DFT results

crystal & system & method & remark & molecular adsorption energy (negative if bound) [eV] \\
\hline
bare Ru(0001) surface & Hf(NO3)4 adsorbed on a full inhibitor layer of aniline (bound by aniline → C6H6N* + ½ H2; 1.9 per nm²), 1.57 nm² cell & r2SCAN+rVV10 & not checked against measurements & -3.63 \\
amorphous SiO$_2$ with 4.1 OH/nm² & Mo(CO)6 adsorbed on a full inhibitor layer of butylphosphonic acid (bound by BuPO3H2 + OH* → PC4H10O3* + H2O; 3.4 per nm²), less one molecule per cell,, 1.45 nm² cell & ωB97M-V//r2SCAN+rVV10 & not checked against measurements; one patch of a glass that a learned potential made; the slab has a lower form & -0.99 \\
amorphous Si$_3$N$_4$ with surface densities of 4.3 NH$_2$ and 4.3 NH per nm² & 1,2,4-triazole adsorbed, 1.16 nm² cell & optB88-vdW//r2SCAN+rVV10 & not checked against measurements; one patch of a glass that a learned potential made; the slab has a lower form & -1.14 \\
pristine TiN(100) & tetrakis(dimethylamido)zirconium adsorbed on a full inhibitor layer of bis(dimethylamino)dimethylsilane (bound by SiMe2(NMe2)2 → SiC4H12N* + C2H6N*; 1.1 per nm²), less one molecule per cell,, 1.78 nm² cell & r2SCAN+rVV10 & not checked against measurements; its electronic state is in doubt & -3.22 \\
amorphous Al$_2$O$_3$ with 7.2 OH/nm² & (cyclopentadienyl)indium adsorbed, 1.11 nm² cell & r2SCAN+rVV10 & not checked against measurements; one patch of a glass that a learned potential made; the adsorbed molecule has a nearly broken bond; the slab has a lower form & -0.97 \\
bare W(110) surface & bis(ethylbenzene)molybdenum adsorbed on a full inhibitor layer of ethanol (bound by EtOH → C2H5O* + ½ H2; 6.7 per nm²), 1.48 nm² cell & r2SCAN+rVV10 & not checked against measurements & -0.73 \\
a-MoO$_3$ with 4.1 OH/nm² (Mo native oxide model) & tricarbonyl(trimethylenemethane)ruthenium adsorbed on a full inhibitor layer of acetic acid (bound by AcOH + OH* → C2H3O2* + H2O; 4.1 per nm²), less one molecule per cell,, 1.46 nm² cell & r2SCAN+rVV10 & not checked against measurements; a structure isn't fully relaxed; one patch of a glass that a learned potential made; the reference layer relaxed to a lower form & -0.57 \\
bare Mo(110) & HCOOH adsorbed, 1.12 nm² cell & optB88-vdW//r2SCAN+rVV10 & not checked against measurements & -1.71 \\
amorphous HfO$_2$ with 6.7 OH/nm² & trimethylaluminium adsorbed, 1.19 nm² cell & r2SCAN+rVV10 & not checked against measurements; one patch of a glass that a learned potential made & -1.72 \\
bare Co(0001) surface & Mo(C6H6)2 adsorbed, 0.84 nm² cell & rev-vdW-DF2//r2SCAN+rVV10 & this method missed its lab check on desorption; a structure isn't fully relaxed; crowded by its periodic images; the adsorbed molecule has a nearly broken bond & -2.17 \\
bare Pt(111) surface & tricarbonyl(trimethylenemethane)ruthenium adsorbed on a full inhibitor layer of acetylacetone (enol) (bound by Hacac → C5H7O2* + ½ H2; 2.4 per nm²), less one molecule per cell,, 1.67 nm² cell & r2SCAN+rVV10 & not checked against measurements & -2.78 \\
amorphous Ta$_2$O$_5$ with 4.7 OH/nm² & (2,4-dimethylpentadienyl)(ethylcyclopentadienyl)ruthenium adsorbed, 1.27 nm² cell & rev-vdW-DF2//r2SCAN+rVV10 & not checked against measurements; one patch of a glass that a learned potential made; the slab has a lower form & -1.22 \\